First-principles data

Formula; Space group; Theory; Bulk modulus B0 [GPa]
Li₂PtGe₂; R-3m, #166; GGA-PBEsol; 91
HfNbBi₂; P2₁/m, #11; r²SCAN+D4; 44